{"formula": "Cl-for-O substitution in the Ti3AlC(001)/a-HfO2/Ti3AlC(001) stack", "case": "1.9 Å from the outermost atomic plane of the electrode at interface 1, coordinated by 1 Al and 2 Hf, 7.2×10¹³ cm⁻²", "xc": "LAK", "remark": "one site in one model; includes a wider rearrangement of the stack; far spins add noise; not checked against measurements", "formation energy at the electrode's Fermi level (against Cl2 molecules and O2 molecules) [eV]": 4.45}